Simulation summary

* Al$_{3}$LiSc$_{3}$Si$_{2}$ [P$\bar{6}$2m]: PBE volumetric mass density 2.99 g/cm³, signed distance to the hull of all other phases (positive above) 35 meV atom⁻¹, cohesive energy per atom 4.26 eV atom⁻¹, D(E$_{F}$) 0.37 per eV per atom
* Cd3ZnTe2Se2 [Pc]: r2SCAN volumetric mass density 5.62 g/cm³, signed distance to the hull of all other phases (positive above) 23 meV atom⁻¹, cohesive energy per atom 2.45 eV atom⁻¹
* LaOs$_{2}$Si$_{2}$ [I4/mmm], ISPIN = 1: r2SCAN volumetric mass density 10.64 g/cm³, cohesive energy per atom 6.66 eV atom⁻¹, D(E$_{F}$) 0.42 per eV per atom
* Bi$_{2}$Cs$_{2}$LiY [P$\bar{4}$m2]: r2SCAN+rVV10 volumetric mass density 5.43 g/cm³, signed distance to the hull of all other phases (positive above) -28 meV atom⁻¹, cohesive energy per atom 2.90 eV atom⁻¹
* Ho$_{2}$MgO$_{4}$ [Fd$\bar{3}$m]: r2SCAN volumetric mass density 7.05 g/cm³, signed distance to the hull of all other phases (positive above) 181 meV atom⁻¹
* TiIrPt2 [P4/mmm]: r2SCAN volumetric mass density 17.76 g/cm³, signed distance to the hull of all other phases (positive above) 12 meV atom⁻¹, cohesive energy per atom 6.65 eV atom⁻¹, D(E$_{F}$) 0.58 per eV per atom
* cubic O$_{3}$PbV [Pm$\bar{3}$m]: r2SCAN volumetric mass density 8.74 g/cm³, cohesive energy per atom 5.29 eV atom⁻¹, D(E$_{F}$) 0.296 per eV per atom
* InPtU [P6$_{3}$/mmc]: PBE volumetric mass density 14.65 g/cm³, signed distance to the hull of all other phases (positive above) 2 meV atom⁻¹, cohesive energy per atom 5.17 eV atom⁻¹, D(E$_{F}$) 1.04 per eV per atom